Calculated properties

TiCoPtAl [No. 51] by SevenNet-0 (machine-learned potential) (remark: without LO-TO splitting) -> highest optical phonon frequency at Γ 314 cm-1
Cs2HI [P4/mbm], +1% biaxial strain in the (001) plane by DFT-PBEsol (remark: without LO-TO splitting) -> highest optical phonon frequency at Γ 609 cm-1
V₅C₆ [No. 65] by PET-OMat-S (machine-learned potential) (remark: without LO-TO splitting) -> highest optical phonon frequency at Γ 1262 cm-1
C₁₆H₆N₄O₄ [No. 4], at 4.5 GPa by HSE06+D3(BJ) (remark: without LO-TO splitting) -> highest optical phonon frequency at Γ 3372 cm-1
Eu₃TiPt₄ [No. 123] by PET-OMat-S (machine-learned potential) (remark: without LO-TO splitting) -> highest optical phonon frequency at Γ 198 cm-1
MnNi3S4 [P-43m] by vdW-DF-C09 (remark: without LO-TO splitting) -> highest optical phonon frequency at Γ 426 cm-1
HfZrGe₂O₈ [No. 12] by DFT-PBEsol (remark: without LO-TO splitting) -> highest optical phonon frequency at Γ 791 cm-1
RuPd₅ [No. 12] by MACE-MPA-0 (machine-learned potential) (remark: without LO-TO splitting) -> highest optical phonon frequency at Γ 192 cm-1
BaPbGe2O6 [Fm-3m] by WC (remark: without LO-TO splitting) -> highest optical phonon frequency at Γ 712 cm-1
Cu₄AgGa [No. 65] by DFT-PBEsol (remark: without LO-TO splitting) -> highest optical phonon frequency at Γ 237 cm-1
YAgAl [No. 189] by PET-OMat-S (machine-learned potential) (remark: without LO-TO splitting) -> highest optical phonon frequency at Γ 254 cm-1
Ca₃Ta₂O₃S₄ [No. 173] by SevenNet-0 (machine-learned potential) (remark: without LO-TO splitting) -> highest optical phonon frequency at Γ 778 cm-1
Ge₂N₂O [No. 36], -2% uniaxial strain along [010] by DFT-PBEsol (remark: without LO-TO splitting) -> highest optical phonon frequency at Γ 880 cm-1
HfTiNbPb [No. 99] by DFT-HSE06 (remark: without LO-TO splitting) -> highest optical phonon frequency at Γ 257 cm-1
Sn₂TiSSe₅ [No. 156] by DFT (LDA) (remark: without LO-TO splitting) -> highest optical phonon frequency at Γ 291 cm-1
Ba₂Zn₂In [No. 15] by PET-OMAD-S (machine-learned potential) (remark: without LO-TO splitting) -> highest optical phonon frequency at Γ 137 cm-1